Compound  Case  Functional  Shortest bond from adsorbate Zr to surface Ir [Å]  Shortest bond from adsorbate N to surface Ir [Å]  Largest adsorption-induced change in Zr-N bond length [Å]  Largest adsorption-induced change in C-N bond length [Å]  Largest adsorption-induced change in C-H bond length [Å]
Zr(NEtMe)4 adsorbed on bare Ir(111)  coverage 0.63 per nm², intact  r²SCAN+rVV10  2.87  2.13  0.349  0.025  0.014